DFT results

LDA gives Ni₂TaSi₂ [I4/mmm, tetragonal] a lowest optical phonon frequency at Γ (imaginary shown as negative) of 137.6 1/cm.
LDA gives TlCaSbBr₅Cl [P1, triclinic] a hole effective mass (harmonic mean over directions) of 1.285 m0.
PET-OMat-S (machine-learned potential) gives GaTi₅ [Cmmm, orthorhombic] a highest Gamma-point phonon wavenumber of the calculated cell of 246.2 1/cm.
HISS gives Hg₆BeTe₇ [R3m, rhombohedral] a volume of 32.8 A^3/atom.
PBEsol predicts that PtRh [R3̄m, rhombohedral] (remark: doubtful) has a relative energy E_rel (reference: P4/mmm structure) of 9.83 meV/atom.
r²SCAN gives SnAu₃Ag [Cm, monoclinic] a theoretical density of 14.61 g/cm³, a mean NN distance of 2.895 Å, a length of lattice vector a of 9.239 Å, a unit-cell edge length b of 4.275 Å, a unit cell dimension c of 6.492 Å and an interaxial angle β in the conventional cell of 133.5 °.
HISS gives Sr2CN2F2 [P-3m1] (-1% uniaxial strain along [1-100]) a lowest optical phonon frequency at Γ (imaginary shown as negative) of 74.26 1/cm.
HSE06 gives NiZrGe half-Heusler a C44 of 92.39 GPa, a Poisson's ratio (Hill) of 0.252, a longitudinal sound velocity vl (polycrystalline) of 6.077 km/s, a shear sound speed (polycrystalline) of 3.501 km/s and a Debye temperature from elastic constants of 453.5 K.
r²SCAN gives ordered Zn₂Sn₀.₅Ge₀.₅O₄ [F4̄3m, cubic] an E_form of -1.65 eV per atom.
r²SCAN predicts that MgSe [R3m, rhombohedral] (under uniaxial strain of -1.6% in the [11̄00] direction) has a lowest optical phonon frequency at Γ (imaginary shown as negative) of 51.14 1/cm, an average lattice thermal conductivity at 300 K of 20.54 W m-1 K-1, a lattice thermal conductivity perpendicular to the c axis at 300 K of 21.09 W m-1 K-1, a c-axis phonon thermal conductivity κph at T = 300 K of 19.45 W m-1 K-1 and an orientation-averaged phonon thermal conductivity at 300 K for isotopically pure material of 22.62 W m-1 K-1.
r²SCAN predicts that CoPtHf₄ [P4/mmm, tetragonal] has a lowest optical phonon frequency at Γ (imaginary shown as negative) of 58.31 1/cm.
r²SCAN+D3(BJ)-ATM predicts that ordered Cd₀.₂Mg₀.₈S₀.₄Se₀.₆ [R3m, rhombohedral] (remark: doubtful: it includes the strain energy of another functional's geometry) has an E_form of -1.39 eV per atom.